First-principles data

Crystal; Symmetry; Theory; ΔHf [eV per atom]
V4WC4; P21/c; DFT (r2SCAN); -0.52